DFT results

DFT (PBEsol) gives WGeSi (space group I4mm) a density of states within about 0.2 eV of the Fermi level of 0.161 states/eV per atom, a mean Fermi velocity of 4.920 10⁵ m/s, a shear modulus (Hill average) of 166.8 GPa, a Young's modulus (Hill average) of 396.0 GPa, an elastic constant C11 of 384.8 GPa and an elastic constant C12 of 135.1 GPa.

HSE06 hybrid DFT gives Cu6InAl (space group P-6m2) a density of states within about 0.2 eV of the Fermi level of 0.278 states/eV per atom.